Computed values

amorphous InGaZnO<sub>4</sub> generated with a cooling rate of 3 K/ps, Zn atom (bonded to 4 O; 2.50 Å from the defect) at interstitial H (charge -1; as a hydroxyl; nearest metals Zn at 2.5 Å, Ga at 2.7 Å, Ga at 2.8 Å, Zn at 2.8 Å and In at 2.9 Å)
functional: DFT-r2SCAN
remark: not checked against measurements; a learned potential made the glass; metals trap two of the electrons, and in HSE06 such forms are almost never as stable as charge +1; without the cell's charged background, about 0.2 eV higher per unit of positive charge; with the core hole its sign may differ
initial-state Zn 1s binding-energy shift (relative to its element's mean in the defect-free film): -0.01 eV
initial-state Zn 1s binding-energy shift (relative to the same atom without the defect): -0.29 eV

a-SiO<sub>2</sub> with a surface OH coverage of 4.1 per nm², PH3 adsorbed, 1.45 nm² cell
functional: r2SCAN+rVV10
remark: not checked against measurements; one patch of a glass that a learned potential made; the slab has a lower form
molecular adsorption energy (negative if bound): -0.48 eV

a free-standing (101) film of 5 cation layers cut from tetragonal (P42/nmc) HfO2, indexed on a 3.6 × 3.6 × 5.2 Å cell, with 1 × (3 O replaced by 2 N) on each face per 45 Å² cell
functional: one-shot HSE06 on r2SCAN+rVV10 orbitals and geometries
remark: not checked against measurements; it may have no barrier to the lower form; only metastable; the k-mesh can miss a band edge
electron affinity (from the bulk band edge, mean of both faces): 1.54 eV